Calculated properties

ordered BeTe0.5Se0.5 [P-4m2]
functional: LDA
mixing energy relative to BeTe and BeSe in the F-43m structure: 38.44 meV per atom